First-principles data

Ba2Zn3Al5 (Ibam) / r2SCAN / color coordinate L*: 79 / CIELAB a*: 2 / b*: -2 / CIELAB chroma C*: 3
C$_{25}$H$_{27}$N$_{3}$O$_{4}$ (P1) / r2SCAN+rVV10 / modulus of elasticity in shear: 3.4 GPa / Young's modulus: 9.3 GPa / Poisson ratio: 0.36 / density: 1.33 g/cc / bulk modulus of elasticity: 11.0 GPa / universal anisotropic index: 1.9
Ti2V5Mo2 (C2/m) / r2SCAN / magnetic moment per atom: 0.00 Bohr magnetons per atom
SnHf$_{3}$ (P6$_{3}$/mmc) / r2SCAN / shortest Hf–Hf distance: 3.11 Å / minimum hafnium–tin bond distance d$_{min}$: 3.12 Å
OsRuTe$_{4}$ (P2/m) / r2SCAN / mean Bader effective charge Q$_{B}$ of Ru: -0.06 e / mean Bader effective charge Q$_{B}$ of Os: -0.18 e / mean Bader effective charge Q$_{B}$ of Te: 0.06 e
Al$_{3}$Au$_{2}$IrTiHf$_{2}$ (Amm2) / r2SCAN / ω$_{p}$: 2.71 eV / square root of the mean-square Fermi velocity: 3.19 ×10⁵ m/s / bulk resistivity × electron mean free path: 24.3 ×10⁻¹⁶ Ω m² / lowest free-carrier plasma energy: 2.02 eV / maximum plasma frequency: 3.70 eV / ρλ product along the best axis: 12.6 ×10⁻¹⁶ Ω m²
K3AgCu2Cl8 (P-3m1) / r2SCAN+rVV10 / magnetic moment per atom: 0.00 Bohr magnetons per atom
Al$_{2}$La$_{4}$O$_{9}$ (P2$_{1}$/c) / r2SCAN / average Bader volume per La atom: 19.2 Å^3 / average Bader volume per Al atom: 3.6 Å^3 / average Bader volume per O atom: 17.0 Å^3